Simulation summary

In6AlAs7 in R3 | DD-r2SCANH with spin-orbit coupling | calculated bandgap energy 0.73 eV
tetragonal IrZr3 in P4/mmm | DFT (r2SCAN) | shear modulus μ 47 GPa | Young's modulus 125 GPa
hexagonal VNb2Ba3O9 in P63mc | hybrid DFT (HSE06) | calculated direct gap E_g^dir 1.39 eV | calculated E_g^SOC 1.23 eV
hexagonal RbSrLaP2O8 in P64 | DFT (r2SCAN) | E_form -3.08 eV per atom
CsCe12O24 in P2/m | r2SCAN+U (remark: the magnetic order is undecided) | net spin moment 0.03 μB/atom
VTc2As in Fm-3m, (311) surface | r2SCAN+rVV10 | work function Φ 4.38 eV
LaLuSiO5 in P21/c | hybrid DFT (HSE06) | calculated bandgap energy 6.26 eV
C40 TaSi2 in P6222, dilute Cu solute | DFT (r2SCAN) | solution energy of Cu 0.56 eV | solution energy of Cu at the solubility limit 0.71 eV | relaxation volume of the Cu solute 1.1 Å3 | ΔH_sol(saturation) − ΔH_sol(elemental reference) 0.15 eV
Lu7CmMo12O48 in P1 | hybrid DFT (HSE06) | calculated direct gap E_g^dir 4.96 eV
ScMnFe5InSn5 in Cmmm | DFT (r2SCAN) | E_form -0.10 eV per atom
orthorhombic Ir18CuO40 in Pmm2 | DFT (r2SCAN) | density ρ 10.90 g cm⁻³ | energy relative to competing phases 39 meV per atom | atomization energy per atom 5.03 eV per atom | density of states at the Fermi level 0.42 per eV per atom
tetragonal IrSnZr2Te2 in P-4m2 | DFT (r2SCAN) | V/N 22.7 Å³/atom
Mg3Hg2Be5F20 in I41/amd | DFT (r2SCAN) | net spin moment 0.00 μB/atom
monoclinic Hf2Cu3NaO6 in C2/m | DFT (r2SCAN) | E_form -2.29 eV per atom
Cd2GeSiP4 in I-4 | DFT (r2SCAN) | shallow-donor binding energy in the hydrogenic effective-mass approximation 25.4 meV | orbit radius of a donor electron in the hydrogenic model 22.0 Å | static dielectric constant for point-charge screening 12.7
orthorhombic PtLu6Ge2Si8 in Pmm2 | DFT (r2SCAN) | V/N 18.6 Å³/atom